First-principles data

Ag$_2$ZnSiO$_4$ (Pc, #7), neutral zinc vacancy (V$_{Zn}$), zinc-rich environment / DFT-r2SCAN / formation energy 5.2 eV
CaYRhPd (F$\bar{4}$3m, #216), neutral yttrium vacancy (V$_{Y}$), yttrium-rich environment / DFT-r2SCAN / formation energy 3.4 eV